Simulation summary

* Zn2HfO4 (No. 55), niobium-on-hafnium substitution, 1 in 4: HSE12 (remark: doubtful) calculated widest gap in the density of states around E_F 2.380 eV
* Li2TeI6 (R-3), sheet, 1 layer: MGGAC harmonic average of the effective mass of holes over crystal directions 1.579 mₑ
* Ti2Sn (P63/mmc), Lu substituting for Ti (11-fold site), 1 in 24: MS1 (remark: doubtful: it includes the strain energy of another functional's geometry) substitutional energy 0.52 eV
* CuAlF6 (No. 148), (11-20) surface, 7.3 Å film: PBEsol workfunction 9.61 eV
* Zr2ScIr6Co3 (No. 12): LDA (remark: doubtful: it includes the strain energy of another functional's geometry) ΔE_f -0.48 eV atom⁻¹
* Ta3NbMn2, (110) thin film, about 9 Å thick ({110} on the underlying cubic axes), with Ti for the outermost Mn: HSE06 workfunction 4.98 eV
* AuAlS2 (No. 13), (010) surface, 14.1 Å film: mTASK E_vac − E_VBM 5.29 eV
* LiCNS (No. 62), (010) surface, 3.6 Å film: PBEsol calculated direct band gap 4.579 eV
* Y2NBi (No. 129): PBEsol mean atomic volume 22.7 A^3/atom
* PtPd4AgAu3 (Imm2): r²SCAN calculated band gap E_g 0.00 eV
* Ta2Ti3Pt3 (No. 65): PBEsol mean atomic volume 15.7 A^3/atom
* GeO, aluminum-on-germanium substitution in a sheet, 25% Al: LDA net μ_spin per cell 1 μ_B, largest on-site spin moment 0.174 μ_B
* Li8ZnCdN4 (No. 10): PET-OMat-S (machine-learned potential) Hill shear modulus 43.09 GPa, VRH Young's modulus 105.7 GPa, frequency of the highest optical mode at Γ in the computed cell 652.3 1/cm, VRH Poisson's ratio 0.227, v_L (polycrystal) 6.212 km/s, v_t (polycrystal) 3.693 km/s
* TaTe4I (No. 2), 2D form, 1 layer: r²SCAN+D3(BJ) E_vac − E_VBM 5.32 eV
* GaAl6P3As4 (No. 12), zinc-on-aluminum substitution (next to 5 As and 1 P), 1 in 18: r²SCAN (remark: doubtful: it includes the strain energy of another functional's geometry) substitutional energy 0.69 eV
* Ca2Ir2GaAl (No. 15), gold-on-iridium substitution, 1 in 8: r²SCAN+SOC density of states within about 0.4 eV of the Fermi energy 0.405 states/eV per atom